{"formula": "m-hafnium oxide", "case": "nitrogen at an interstitial site (Nᵢ), with the pure elements as reservoirs", "xc": "HSE", "remark": "a lower state may be missing; not checked against measurements", "formation energy with Fermi level at valence band top (charge -1) [eV]": 7.50}
{"formula": "Ru(0001) surface with a 1/4 ML p(2×2) oxygen adlayer in hcp hollow sites", "case": "C atom (bonded to 3 H and C; one of 3 alike) of intact adsorbed tBuNH2, coverage 0.99 per nm²", "xc": "r²SCAN+rVV10", "bond length C-H [Å]": 1.09, "bond length C-C [Å]": 1.52, "height above the adsorbate-free surface's top heavy atom [Å]": 2.4}
{"formula": "alpha-quartz SiO2", "sg": "P3221", "case": "Cr on Si's site, charge -1, spin 3/2, about C2 symmetry, nucleus: O with 2 Si at 1.61 to 1.62 Å, 3.76 Å from the atom with the most spin, mean of 2 alike", "xc": "HSE", "isotropic ¹⁷O hyperfine coupling a [MHz]": -0.36, "axial ¹⁷O hyperfine coupling b (A∥ = a + 2b) [MHz]": -0.20, "quadrupole coupling eQVzz/h of ¹⁷O [MHz]": -5.39, "field-gradient asymmetry η": 0.28, "net spin on the atom (in its Voronoi cell) [electrons]": 0.001}
{"formula": "amorphous 4:2:3 indium-gallium-zinc oxide", "case": "O atom (bonded to 2 In and 1 Zn; 2.93 Å from the defect) at an O vacancy holding one H (charge -1; as H on metal; the missing O was bonded to 1 In, 1 Ga and 2 Zn; nearest metals Ga at 1.7 Å, Zn at 2.1 Å, In at 2.5 Å, Zn at 2.9 Å and Zn at 3.5 Å)", "xc": "LAK on r²SCAN geometries", "remark": "such values missed their lab check; a learned potential made the glass; it may ionize in a larger cell; metals trap two of the electrons, and in HSE06 such forms are almost never as stable as charge +1", "quadrupole coupling C_Q of ¹⁷O [MHz]": 3.70}